Calculated properties

w-BN [P63mc], (11-20) surface, 12.7 Å film by r2SCAN meta-GGA -> ionization potential 6.91 eV
NbSi4C5 [Cm, No. 8], point defect B_C (next to 4 Si), substitution level 1/25 by DFT (PBEsol) -> substitution energy 0.96 eV
monoclinic indium(II) selenide, nanosheet, 2-layer by r²SCAN+D4 -> cleavage energy 0.34 J/m²
CdCuGe [Ima2, No. 46], point defect As_Ge, substitution level 1/8 by DFT (PBEsol) -> substitution energy -0.02 eV